DFT results

As at the Si position paired with O at the C position in 4H-silicon carbide (4H polytype, charge +2, spin 1/2, on the hexagonal site of C and the quasi-cubic site of Si, about Cs symmetry, nucleus: C with 4 Si at 1.87 to 1.89 Å, 4.64 Å from the atom with the most spin) was studied in r²SCAN on HSE06 geometries (remark: in a test radical the isotropic part was over 25% off the all-electron value), where its isotropic ¹³C hyperfine coupling constant equals 14.0 MHz and its dipolar part of the ¹³C hyperfine interaction, (A∥ − A_iso)/2 equals 2.64 MHz.